DFT results

| Compound | Symmetry | System | Functional | Result |
|---|---|---|---|---|
| MgPd2Cu | P4/mmm | - | PBEsol | DOS within ~0.4 eV of EF 0.307 states/eV per atom |
| ordered Hf0.5Ti1.5CAs | P3m1 | - | HSE06 | DOS within ~0.4 eV of EF 0.447 states/eV per atom |
| La3MgBa3Se8 | R-3m | neutral La antisite on the Ba site (La_{Ba}), 30-atom cell | r²SCAN+SOC | DOS within ~0.4 eV of EF 0.277 states/eV per atom |
| half-Heusler BiNiZr | - | Pt substitutional on Ni (Pt_{Ni}), 1 in 8 | HSE06 | DOS within ~0.4 eV of EF 0.440 states/eV per atom |
| NiCuCoMn | Pmmm | - | PBEsol | DOS within ~0.4 eV of EF 1.140 states/eV per atom; spin polarization near EF 0.07 %; maximum local spin moment 2.916 Bohr magnetons; ΔE_mix vs. P4/mmm MnCo2Ni and P4/mmm MnCu2Ni 38.59 meV per atom |
| RhNi4CuAl6 | Amm2 | neutral Ni vacancy (site 4 of 4), 24-atom cell | r2SCAN | DOS within ~0.4 eV of EF 0.367 states/eV per atom |
| diplatinum silicide (Pt2Si) | I4/mmm | Ga substitutional on Pt (Ga_{Pt}), 12.5% Ga | PBEsol | DOS within ~0.4 eV of EF 0.374 states/eV per atom |
| hexagonal Laves phase WBe2 | - | neutral Be antisite on the W site (Be_{W}), 36-atom cell | rMGGAC | DOS within ~0.4 eV of EF 0.223 states/eV per atom |
| α-Pd3Nb | - | Hf substitutional on Pd (Hf_{Pd}) (site 1 of 2), 1 in 27 | rVV10 | DOS within ~0.4 eV of EF 0.563 states/eV per atom |
| Heusler Fe2MnSi | - | Ag substitutional on Mn (Ag_{Mn}), 1 in 8 | HLE17 | DOS within ~0.4 eV of EF 0.979 states/eV per atom; spin polarization near EF -54.11 %; M_tot per cell 52.47 Bohr magnetons; maximum local spin moment 3.080 Bohr magnetons |
| ZnIr2Zr | Fm-3m | neutral Zn antisite on the Ir site (Zn_{Ir}), 32-atom cell | N12 | DOS within ~0.4 eV of EF 0.275 states/eV per atom |
| Ti5Se4 | I4/m | Na substituting for Ti (7-fold site), 10% Na | v2-sregTM | DOS within ~0.4 eV of EF 0.788 states/eV per atom |
| Bi3Ba6O2 | I4/mmm | neutral O-site vacancy (V_{O}), 33-atom cell | r2SCAN | DOS within ~0.4 eV of EF 0.463 states/eV per atom |
| Mo2TaSi6 | C222 | - | sX-LDA | DOS within ~0.4 eV of EF 0.235 states/eV per atom |
| Pt3Mg4 | R-3m | Ni substitutional on Pt (Ni_{Pt}) (14-fold site), 1 in 12 | MS0 | DOS within ~0.4 eV of EF 0.344 states/eV per atom |
| MgNi2P2 | I4/mmm | Al substituting for Ni, 1 in 10 | PBEsol | DOS within ~0.4 eV of EF 0.331 states/eV per atom |